Simulation summary

When an extra Rh atom in amorphous MgAl2O4 (charge +1, mean over cells) is calculated with r2SCAN meta-GGA (remark: a learned potential made the glass), the atoms-in-molecules charge of Rh at the migration TS is 0.43 e, the net spin moment at the migration saddle point is 2 μ_B, the closest-atom distance from Rh in the transition-state configuration for migration is 2.20 angstrom and the strain energy of the glass at the transition state of migration is 2.01 eV.